First-principles data

An O atom (of a hydroxyl; neighbours Ga at 2.09 Å (which has 6 O), In at 2.14 Å (4 O), In at 2.26 Å (6 O); H at 0.990 Å; 0.99 Å from the defect) at two interstitial H from a split H2 (charge 0; as one H on metal and a hydroxyl; the metals nearest to either H are In at 1.8 Å, Ga at 2.6 Å, In at 2.7 Å, In at 2.7 Å and In at 2.8 Å) in amorphous In-Ga oxide (In:Ga = 2:1) was studied in HSE06 on r²SCAN geometries (remark: such values missed their lab check; a learned potential made the glass), where its ¹⁷O quadrupole coupling constant (C_Q) equals -4.62 MHz and its asymmetry η<sub>Q</sub> of the quadrupole coupling tensor equals 0.25. An O atom (bonded to 2 In and 1 Ga; 3.14 Å from the defect) at interstitial H (charge -1; as H on metal; nearest metals In at 1.8 Å, In at 2.1 Å, Zn at 3.0 Å, In at 3.1 Å and In at 3.4 Å) in amorphous In-Ga-Zn oxide (In:Ga:Zn = 4:1:1) was studied in HSE06 on r²SCAN geometries (remark: such values missed their lab check; a learned potential made the glass; usually not the lowest form at this charge), where its ¹⁷O quadrupole coupling constant (C_Q) equals 3.79 MHz.